Compound, Symmetry, System, Method, Remark, Surface energy [J/m²]
Fe2CoNi4 (110) surface, "I4/mmm, no. 139", t_film = 7.0 Å, MACE-MPA-0 (machine-learned potential), -, 2.71
Ta8V (110) surface, "I4/mmm, no. 139", t_film = 13.8 Å, optB88-vdW, doubtful: it includes the strain energy of another functional's geometry, 2.49
MnFe2Ni3, P4/mmm, "(101) surface, 7.2 Å film", MEAM (force field), -, 2.03
LaRu2Si2N (100) surface, "I4/mmm, no. 139", t_film = 6.1 Å, PBEsol, -, 2.11
Sc4Ir3Ag (11-20) surface, "R-3m, no. 166", t_film = 6.8 Å, PET-OMat-S (machine-learned potential), -, 1.38
Sc2RuCo, Fm-3m, "(110) surface, 8.8 Å film", AM05, doubtful: it includes the strain energy of another functional's geometry, 2.20
Ca2ZnO3, Cmc21, "(110) surface, 11.2 Å film", HSE12s, doubtful: it includes the strain energy of another functional's geometry, 1.41
Au2Ag2SnBi, I4mm, "(100) surface, 6.2 Å film", r2SCAN, -, 0.69